DFT results

## V_O–N complex near the a-SiO2/a-InGaZnO4 interface, distance from interface 1 into the amorphous InGaZnO4: 0.8 Å
DFT-HSE06 results
remark: one site in one model; includes a wider rearrangement of the stack; not checked against measurements
binding energy Eb referenced to an isolated N atom, positive for a bound state, with the defect charge unchanged at +1: 4.35 eV